Calculated properties

a Wulff-shaped particle of tetragonal (P42/nmc) HfO2, with water at a chemical potential of -1.5 eV from a free molecule's energy at 0 K, from bulk and surface energies alone
functional: r2SCAN on r2SCAN+rVV10 geometries
remark: the same calculation in r2SCAN+rVV10 missed its lab check; rough under about 2 nm
equivalent sphere diameter below which it is more stable than the monoclinic (P21/c) phase (at that phase's density): 0.95 nm